{"compound": "silicon(IV) sulfide", "system": "Si-site Ga in a sheet, x_Ga = 4.17%", "method": "DFT-r2SCAN", "electron work function [eV]": 6.6}
{"compound": "orthorhombic AgLa₂Si₃", "space_group": "Fmmm", "system": "neutral La vacancy (next to 2 Ag and 10 Si), 24-atom simulation cell", "method": "DFT-PBEsol", "average DOS within approximately ±0.4 eV of the Fermi level [states/eV per atom]": 0.460}